DFT results

BaCaMgP2 (space group Cmc21, no. 36); r²SCAN+rVV10; elastic tensor component C11 108 GPa; elastic tensor component C12 40.2 GPa; elastic tensor component C13 25.1 GPa; elastic tensor component C22 95.3 GPa; elastic tensor component C23 29.7 GPa; elastic tensor component C33 65.0 GPa
Tb2Tl (space group Pmmn, no. 59); r²SCAN; heat of formation -0.40 eV/atom